First-principles data

## bare W(110) surface versus an amorphous Si₃N₄ surface with 4.3 NH₂ per nm² and 4.3 NH per nm², initial uptake of MoCl5 after the inhibitor C6H6 (100 Pa; a layer with a one-molecule gap in each cell wherever it stays), at 10 Pa precursor
transition-state theory on optB88-vdW//r²SCAN+rVV10 (no better than guessing on published processes) results
remark: r2SCAN+rVV10 missed its lab check on sticking probabilities; first steps on ideal surfaces, not a film's selectivity; one patch of a glass that a learned potential made; the slab has a lower form; this approach missed its lab check on selectivity; uptake on Si3N4 may be too high; uptake on W(110) may be too high
log10[uptake rate on W(110) / uptake rate on Si₃N₄] at 250 °C: 0.0
log10[uptake rate on W(110) / uptake rate on Si₃N₄] at 400 °C: 0.0
log10[uptake rate on W(110) / uptake rate on Si₃N₄] at 550 °C: 0.4

## a-In-Zn-O (In:Zn = 2:1) containing an H_i defect
HSE06 results
remark: a learned potential made the glass; not checked against measurements; in r2SCAN it would probably ionise first at some sites; a larger cell would probably lower r2SCAN's barrier at some sites
standard deviation of the minimum single-jump activation energy across sites (H hopping among metals, charge -1): 0.43 eV

## W(110) (clean surface), reaction ZrCl4 → ZrCl3* + Cl* at a full inhibitor layer of (dimethylamino)trimethylsilane (bound by SiMe3(NMe2) → SiC5H14N* + ½ H2; 2.0 per nm²), 1.48 nm² slab cell, gas phase at 10 Pa
transition-state theory on rev-vdW-DF2//r²SCAN+rVV10 results
remark: not checked against measurements; a higher saddle may lie on the way; an unconfirmed saddle; the inhibitors move aside, over an unknown barrier; the product can fall back, so it assumes a further step that takes 1 s; with estimated vibrations
lg(r_net / s⁻¹) per site, competing pathways excluded, T = 150 °C: 4.2
lg(r_net / s⁻¹) per site, competing pathways excluded, T = 250 °C: 3.8
lg(r_net / s⁻¹) per site, competing pathways excluded, T = 350 °C: 1.4

## Rh(Me-amd)(CO)2 adsorbed on Rh(111) precovered with 23.5 B per nm², 1.57 nm² cell, Me-amd: N,N'-dimethylacetamidinate
rev-vdW-DF2 results
remark: the surface itself rearranges; an adsorbed state may be short-lived; the layer has a lower arrangement that the search missed; the search may have missed a lower arrangement of the layer
max. C-N bond length (adsorbate): 1.47 Å
carbon–carbon bond length in the adsorbate: 1.50 Å
max. Rh-C bond length (adsorbate): 2.15 Å
max. C-O bond length (adsorbate): 1.38 Å

## gaseous AlMe2(NEtMe), name: (ethylmethylamido)dimethylaluminium
B2GP-PLYP-D3(BJ)//ωB97X-D3(BJ) results
vertical IP: 8.07 eV

## the reaction Ti(NH3)I* → TiI* + NH3* on N/Ti-terminated TiN(100)
r²SCAN+rVV10//rev-vdW-DF2 results
remark: this method puts whole depositions too far uphill
reaction energy relative to isolated adsorbed species, without coadsorbate interactions: 0.33 eV

## interstitial C near the SiO₂/4H-SiC interfaces on both polar faces, 0.7 Å into the 4H-SiC from interface 2, the C face, (000-1), of 4H-SiC against SiO2, bonded to 1 C + 3 Si at charge +2, bonded to 1 C + 1 H + 2 Si at charge -2, Fermi level at the VBM of 4H-SiC, against graphite
HISS results
remark: one site in one model; not checked against measurements
E^f (q = +2): 2.03 eV
E^f (q = +1): 2.67 eV
E^f (q = 0): 4.23 eV

## Si2ON2 (Cmc21), Pd on Si's site, with the pure elements as reservoirs
rev-vdW-DF2 with HSE06 band edges results
remark: not converged with the cell's size; not checked against measurements
formation energy with the Fermi level at midgap: 7.93 eV
favoured charge state with the Fermi energy at the middle of the band gap: -1 e

## amorphous 2:1:1 indium-gallium-zinc oxide, In atom (bonded to 5 O at 2.06 to 2.19 Å), pristine, quenched model 7
r²SCAN results
remark: such values missed their lab check, which had only other elements; a learned potential made the glass
¹¹⁵In C_Q: 131 MHz
asymmetry parameter of the nuclear quadrupole interaction: 0.48

## product complex for the gas-phase ligand-exchange reaction SiH₂I₂ + Al(CH₃)₃ → SiH₂ICH₃ + Al(CH₃)₂I, total electron spin 0
r²SCAN-D4//ωB97X-D3(BJ) results
remark: not checked against measurements
enthalpy at 298 K with respect to the infinitely separated reactants: -125.9 kJ mol⁻¹

## reactant complex of the gas-phase abstraction Ir(EtCp)(cod) + CH3 → Ir(cyclo[C(CH2CH2)CHCHCHCH])(cod) + CH4, doublet; cod: 1,5-cyclooctadiene
ωB97X-D3(BJ) results
entropy with respect to the infinitely separated reactants (298 K, 1 bar): -96.4 J/(mol K)
Hirshfeld fragment charge (first reactant): -0.02 e
net spin population on the first reactant fragment: 0.03

## Sb-substituted wurtzite AlN (16.7% cation-site substitution), σ = 0, monodomain, single SQS configuration, Al₄₀Sb₈N₄₈
LDA results
remark: not checked against measurements; the gap is narrow, which makes responses unsure
piezoelectric coefficient e33: 1.02 C m⁻²
piezoelectric coefficient e31: -0.25 C m⁻²
piezoelectric coefficient e15: -0.22 C m⁻²
thin-film piezoelectric stress constant e31,f (clamped): -0.57 C m⁻²

## acetone adsorbed on Co(0001), with a full layer of H in fcc hollows, coverage 1.19 per nm², reacted: C3H7O (with H from the surface, on Co)
rev-vdW-DF2 results
remark: not checked against measurements; other products may be lower
reactive adsorption energy from the gas (negative if exothermic): -0.65 eV

## Si-Br scission by OH⁻ (aq., SiH(SiH₃)₂-Br cluster for post-halogen-etch Si), adduct-free direct pathway, 1 M etchant, 3 added explicit waters
ωB97M-V/C-PCM//B3LYP-D4 results
remark: this method missed its lab check; rough, as its top isn't a saddle
maximum Gibbs energy rise from the reactants or any minimum to a later transition state at 25 °C: 37.5 kJ mol⁻¹
log10 of the pseudo-first-order Eyring rate constant per bond in s⁻¹ at 25 °C and 1 mol/L etchant: 6.2

## the aqueous reaction CH3C(O)OOH + GeH3(GeH3) → CH3COOH + GeH3(OGeH3), undissociated molecules at 1 mol/L in pure water, no explicit solvent
DLPNO-CCSD(T)/CBS//B3LYP-D4 plus ωB97M-V/SMD solvation results
remark: checked against only a few measurements
ΔrG(25 °C): -353.9 kJ mol⁻¹

## encounter complex in the gas-phase protolytic reaction of Ga(CH₃)₃ with HCOOH yielding Ga(HCOO)(CH₃)₂ and CH₄, total electron spin 0
ωB97M-V//ωB97X-D3(BJ) results
remark: not checked against measurements
enthalpy at 298 K with respect to the infinitely separated reactants: -49.9 kJ mol⁻¹

## reactant complex of the gas-phase protolysis Ir(acac)(CO)2 + HCOOH → Ir(HCOO)(CO)2 + Hacac, singlet; Hacac: acetylacetone (enol), acac: acetylacetonate
PBE0-D3(BJ)//ωB97X-D3(BJ) results
remark: not checked against measurements
enthalpy at 298 K with respect to the infinitely separated reactants: -29.9 kJ mol⁻¹

## amorphous Ga2O3, O atom (bonded to 3 Ga; 3.14 Å from the defect) at an O vacancy holding two H (charge 0; as two H on metals; the missing O was bonded to 3 Ga; nearest metals Ga at 1.8 Å, Ga at 1.8 Å, Ga at 2.5 Å, Ga at 3.1 Å and Ga at 3.5 Å)
HSE06 on r²SCAN geometries results
remark: such values missed their lab check; a learned potential made the glass
C_Q (e²qQ/h) of ¹⁷O: 6.25 MHz

## one zirconium atom on an unsupported 1H-MoSe₂ monolayer with a pair of selenium vacancies stacked directly above one another in the two faces, at its final position after adsorption
r²SCAN+rVV10 results
Bader charge of Zr: 1.25 e
Hirshfeld spin moment of Zr: 0.00 Bohr magnetons
net spin moment: 0 Bohr magnetons
closest Zr–Mo distance: 2.66 Å

## rutile TiO2, (101) film strained 50% of the way to the lattice of SnO2, space group P1
r²SCAN+rVV10 results
remark: not checked against measurements; its symmetry isn't settled
elastic strain energy relative to the stress-free state: 33.2 meV per formula unit
⟨σ∥⟩ (tension positive): 7.1 GPa
in-plane strain ε∥ applied via the basal lattice parameter (> 0 for tension): 1.78 %
c-parameter misfit strain imposed on the film plane (+ tensile, − compressive): 4.24 %

## HCl adsorbed on amorphous Si3N4 with 4.3 NH2 and 4.3 NH per nm², coverage 0.86 per nm², intact
ωB97M-V//r²SCAN+rVV10 results
remark: not checked against measurements; one small patch, and a learned potential made the glass; the surface is metastable, as it has a lower form; at best metastable, as a reacted form is lower in r2SCAN+rVV10
adsorption energy (negative if bound): -0.25 eV

## the reaction N2* → 2 N* on Ir(211) precovered with 11.0 F per nm², 1.09 nm² cell
harmonic transition-state theory on RPBE//rev-vdW-DF2 results
remark: the barrier may be too high, as the path starts above the reactants' lowest state; the layer rearranges into a higher form than its reference, and a lower one may exist
log10 of the reactive sticking probability at 300 °C, assuming no blocking by the layer: -32.6

## c-In₂O₃, Bi dopant on an In site, at the In site with 6 O neighbors (average distance 2.19 Å), spin moment 1 μB in the +1 charge state and 0 μB in the 0 charge state
HISS results
remark: such values missed their lab check
vertical transition energy for radiative electron capture, initial charge state +1: 0.47 eV
optical ionization energy (vertical) for electron detrapping from charge 0: 2.30 eV

## second transition state in the aqueous cleavage of the Ga-O bond of Ga(OH)2(H2O)-OSn(OH)3 (a cluster model of an oxide of In, Ga, Zn or Sn, such as IGZO or ITO) by HF with H3O⁺, 3 further explicit waters, etchant at 1 mol/L, its parts already together, a path on which the metal first binds the new group; at this point: Ga-O breaks
B3LYP-D4/C-PCM results
Ga-O bond distance (bond to the leaving group): 2.639 Å
magnitude of the imaginary vibrational frequency: 64 1/cm

## the gas-phase reaction SnHCl3 → SnHCl2 + Cl
r²SCAN-D4//PBE0-D3(BJ) results
bond dissociation enthalpy at 298 K: 358.3 kJ mol⁻¹

## Al₂Lu (No. 227), N at an interstitial site
RPBE results
remark: not checked against measurements
E_f − E_f,min for N sites, Al-rich limit bounded by zero native defect formation energy: 0.00 eV
E_f − E_f,min for N sites, Lu-rich limit bounded by zero native defect formation energy: 0.00 eV
formation energy relative to the most stable N site, at the midpoint of the chemical potential range: 0.00 eV

## gas-phase electron-impact dissociative ionization e + SiCl₃(NiPr₂) → SiCl₂(NiPr₂)⁺ + Cl + 2e
r²SCAN-D4//ωB97X-D3(BJ) results
remark: not checked against measurements
reaction threshold energy from thermochemistry at 0 K: 11.08 eV

## amorphous 1:3:2 indium-gallium-zinc oxide, O atom (bonded to 1 In, 2 Ga and 1 Zn; 3.81 Å from the defect) at an O vacancy (charge 0; the missing O was bonded to 3 In and 1 Ga; nearest metals Ga at 1.7 Å, In at 2.2 Å, In at 2.5 Å, In at 2.6 Å and Zn at 3.1 Å)
LAK on r²SCAN geometries results
remark: such values missed their lab check; a learned potential made the glass
C_Q (e²qQ/h) of ¹⁷O: 2.71 MHz

## freestanding ZrO₂ membrane with (001) faces and 4 cation layers, derived from the centrosymmetric Pbcn polymorph, orientation given in the axes of a 5.0 × 5.6 × 5.2 Å cell, both faces clean
PBEsol on r²SCAN+rVV10 geometries results
remark: not checked against measurements
energy of the parent bulk crystal relative to the bulk monoclinic (P21/c) phase: 159.5 meV per cation

## Cu(acac)2 adsorbed on Al-terminated θ-CuAl2(001) precovered with 1.6 CH3CH(CH2)CH3 per nm², 1.83 nm² cell, acac: acetylacetonate
rev-vdW-DF2 results
remark: this method missed its lab check on clean surfaces; a bond is so stretched that an adsorbate may be little more than its pieces; the layer rearranges into a lower form than its reference; a pose with a barely broken bond is lower; an adsorbed state may be short-lived; it may split as it lands
adsorption energy E_ads (negative = bound): -4.42 eV

## V_O near the a-HfO₂/a-In₂O₃ interface, z = 6.5 Å into a-In₂O₃ (z = 0 at interface 2), bonding neighbors: 4 In
r²SCAN results
remark: one site in one model; not converged with the cell's size; a lower structure may be missing; the same calculation in HSE06 missed its lab check
U_eff (q = +1): -0.84 eV

## TiNiSi-type YPdAl, geometry optimized at the r²SCAN level, axis convention b < a < c
LAK + Boltzmann transport with a constant mean free path results
remark: the same calculation in r2SCAN missed its lab check; a component's sign depends on the scattering that is assumed
low-field Hall coefficient R0 for H ∥ a at T = 295 K: -1.95 ×10⁻¹⁰ m³/C
ordinary RH (B ∥ b, B → 0, 295 K): -6.96 ×10⁻¹⁰ m³/C
RH (ordinary, B → 0, B ∥ c, T = 295 K, negative if electron-like): 3.77 ×10⁻¹⁰ m³/C
direction-averaged ordinary low-field Hall coefficient RH at 295 K (negative for electrons): -1.71 ×10⁻¹⁰ m³/C